First-principles data

compound	space group	system	functional	remark	result
bare RuAl(110) surface	-	Si atom (in BrSi; bonded to Br, and to 2 Ru of the surface) of reacted SiBr4 (split into BrSi (on Ru), 2 × Br (on Al and Ru) and Br (on Ru)), at a coverage of 1.00/nm²	PBEsol ΔSCF on r2SCAN+rVV10 geometries	not checked against measurements; other products may be lower	core-level Si 2p3/2 binding-energy shift (relative to Si bonded to 4 Br in gaseous SiBr4, after adding the adsorbate-free surface's work function) -4.86 eV
IrCuB	Fdd2	r2SCAN structure, axes c < a < b	HSE06 + Boltzmann transport with a constant mean free path	not checked against measurements	transverse orbital magnetoresistance Δρ/ρ (averaged over three axes, with field times mean free path at 100 T nm) 2.6 %; transverse orbital magnetoresistance Δρ/ρ (averaged over three axes, with field times mean free path at 1000 T nm) 73 %; longitudinal orbital magnetoresistance Δρ/ρ (averaged over three axes, with field times mean free path at 100 T nm) 1.3 %; longitudinal orbital magnetoresistance Δρ/ρ (averaged over three axes, with field times mean free path at 1000 T nm) 21 %
scandium trialuminide (Al₃Sc)	Pm3̄m, #221	Sc vacancy	GGA-PBEsol	the same calculation in r2SCAN missed its lab check on diffusion in compounds	effective formation energy (stoichiometric crystal at 300 °C) 1.30 eV
IGZO (InGaZnO₄)	P2/m, #10	P incorporated on the O sublattice, cation-ordered structure, O site coordinated by 2 Ga + 2 Zn (mean distance 2.03 Å), total magnetic moment 1 μB for q = +2 and 0 μB for q = +1	DD-r2SCAN	one charge is never the lowest (negative U)	transition level above valence band (+2/+1) 1.85 eV; transition level below conduction band (+2/+1) 2.24 eV
F-terminated amorphous SiO₂ (4.1 F nm⁻²)	-	reaction BuSH → SBu* + H* (by S-H scission, opening one of the surface's Si-O bonds; BuSH = butanethiol), in-plane cell area 1.45 nm²	rev-vdW-DF2//r2SCAN+rVV10	not checked against measurements; one patch of a glass that a learned potential made; the slab has a lower form	reaction energy (from the separated reactants to the adsorbed products) -0.19 eV
initially bare m-HfO₂(1̄11) after adsorption of 6.9 HCl/nm²	-	removal of one surface atom as H2O(g), 1.31 nm² slab cell	r2SCAN+rVV10	not checked against measurements; a rebuilt layer, which a real surface needn't reach; an upper bound	removal energy (at the easiest site found, with any ligands taken from the surface) 1.40 eV
the aqueous conversion of [Ni(C4H13N3)(H2O)3]²⁺ (octahedral, triplet, ligand bound by 3 amine N) to [Ni(C4H13N3)(H2O)]²⁺ (square planar, singlet, ligand bound by 3 amine N)	-	balanced by liquid water; ligand, in any protonation state: diethylenetriamine	PBE0-D3(BJ)/SMD//B3LYP-D4 with no outer waters	not checked against measurements	standard Gibbs energy change at 25 °C 48.4 kJ/mol
splitting of MoO₂(C₂H₄)Br* into co-products MoO₂Br* and C₂H₄* on the (110) face of molybdenum	-	-	harmonic transition-state theory on r2SCAN+rVV10//rev-vdW-DF2	the same calculation in rev-vdW-DF2 missed its lab check on barriers	log10 of the forward rate constant in s⁻¹ (200 °C) 7.4; log10 of the forward rate constant in s⁻¹ (300 °C) 8.5; log10 of the forward rate constant in s⁻¹ (400 °C) 9.2; log10 of the backward rate constant in s⁻¹ (300 °C, per site at unit coverages) 6.4
SiFI(a) → SiI(a) + F(a) on the Si-terminated (101̄2) face of TaSi₂	-	-	r2SCAN+rVV10//rev-vdW-DF2	not checked against measurements	reaction energy (each species adsorbed separately) -0.36 eV
substrate-free ZrO₂ film with a thickness of 5 cation layers, cut parallel to the (111) plane of the polar Pca21 crystal	-	c as the polar axis, 1 O removed from each side per 46 Å² cell, 2 F added for every O removed	r2SCAN+rVV10	not checked against measurements; it may have no barrier to the lower form; only metastable	polar displacement in the film's middle as a share of the bulk's (along the bulk's direction) 65 %; polar displacement of the cations relative to the anions in the film's middle (in-plane magnitude) 0.189 Å; polar displacement of the cations relative to the anions in the film's middle (toward the positive face) 0.061 Å
Cl_N (inner site) in free-standing monolayer MoSi₂N₄	-	-	dielectric-dependent range-separated hybrid r2SCAN	-	most stable charge with Fermi level in mid gap 0.00 e; highest stable charge 1 e; lowest stable charge 0.00 e
amorphous In-Ga-Zn oxide (In:Ga:Zn = 1:1:4)	-	O atom (bonded to 4 Zn; 3.89 Å from the defect) at interstitial H (charge -1; as H on metal; nearest metals In at 1.8 Å, Ga at 2.4 Å, Zn at 2.6 Å, Zn at 2.7 Å and Ga at 3.3 Å)	LAK on r2SCAN geometries	such values missed their lab check; a learned potential made the glass; usually not the lowest form at this charge	quadrupole coupling C_Q of ¹⁷O 2.13 MHz